We ran r2SCAN+D3(BJ)-ATM on the (100) facet of Ti4O5 (space group I4/m) (slab thickness = 13.3 Å) and found that its density of states within about 0.2 eV of the Fermi level is 0.347 states/eV per atom.
When the (0001) surface of C40 NbSi2 (space group P6222) (6.6 Å film) is calculated with LDA, the density of states within about 0.2 eV of the Fermi level is 0.943 states/eV per atom.
We ran LDA on a (100) film of TiIrO4 (about 10 Å thick ({110} on the underlying tetragonal axes), with Se for the outermost O) and found that its density of states within about 0.2 eV of the Fermi level is 0.609 states/eV per atom.
We ran PBE on BaSb2 (space group C2/m) and found that its density of states within about 0.2 eV of the Fermi level is 0.268 states/eV per atom and its mean Fermi velocity is 5.062 10⁵ m/s.